Simulation summary

monoclinic La4RhIrSe2 (lanthanum rhodium iridium selenide) (P2/m, monoclinic)
functional: r2SCAN+rVV10
DOS at EF: 0.63 per eV per atom

Ag4Zn3Al (P4/mmm)
functional: DFT-r2SCAN
DOS at EF: 0.22 per eV per atom

monoclinic La5Sn2 intermetallic (C2/c, monoclinic)
functional: DFT-r2SCAN
DOS at EF: 1.00 per eV per atom

monoclinic Sc6BiAs2P3 (C2/m, monoclinic)
functional: DFT-r2SCAN
DOS at EF: 0.14 per eV per atom

hexagonal SrIn5 intermetallic (P6/mmm, hexagonal)
functional: DFT-r2SCAN
DOS at EF: 0.47 per eV per atom

orthorhombic Zr3GaN (zirconium gallium nitride) (Cmcm, orthorhombic)
functional: DFT-r2SCAN
DOS at EF: 0.52 per eV per atom

tetragonal Ir5GaAl4 intermetallic (P4/mmm, tetragonal)
functional: DFT-r2SCAN
DOS at EF: 0.21 per eV per atom

Ag4Sb3S8 (R-3m)
functional: DFT-r2SCAN
DOS at EF: 0.74 per eV per atom

hexagonal BaPd2Si (barium palladium silicide) (P63/mmc, hexagonal)
functional: DFT-r2SCAN
DOS at EF: 0.57 per eV per atom

Fe2Ni6Ga (C2/m)
functional: DFT-r2SCAN
DOS at EF: 0.72 per eV per atom

hexagonal Mo4Mn3 intermetallic (P6/mmm, hexagonal)
functional: DFT-r2SCAN
DOS at EF: 0.58 per eV per atom

tetragonal Ag4Au4Ge (silver gold germanide) (I4/mmm, tetragonal)
functional: DFT-r2SCAN
DOS at EF: 0.26 per eV per atom